DFT results

HISS run on O interstitial near the o-HfO2(100)/a-SiO2 interface, 0.1 Å into the orthorhombic HfO2 from interface 1, bonded to 1 Hf + 1 O at charge +1, bonded to 1 Hf + 1 Si at charge -2 (remark: one site in one model; shallow levels aren't counted) finished: preferred charge state with E_F at the top of the valence band of orthorhombic HfO2 = 1 e, favoured charge state with the Fermi level at the conduction band edge of orthorhombic HfO2 = -2 e